First-principles data

C54 RuAl$_{2}$ by AM05 => lowest zone-centre optic mode frequency (negative when imaginary) 134.7 1/cm
PbGeCl$_{4}$ (No. 166) by GGA-PBEsol => computed direct band gap 3.021 eV